With r2SCAN+rVV10 with HSE06 band edges, we obtain for sulfur substituting for arsenic in BaAs2 (No. 7) (Wyckoff position 2a (0.72, 0.15, 0.25)) (remark: further charges may be stable) a transition level above valence band (+1/-1) of 0.55 eV and a transition level below conduction band (+1/-1) of 0.27 eV.

With HSE06, we obtain for a gallium–gallium defect pair (Ga_{Si}–Ga_{Si}) in zinc blende Si0.5Ge0.5 (ordered alloy) a transition level above valence band (0/-1) of 0.10 eV, a transition level below conduction band (0/-1) of 1.00 eV, a transition level above valence band (-1/-2) of 0.31 eV and a transition level below conduction band (-1/-2) of 0.79 eV.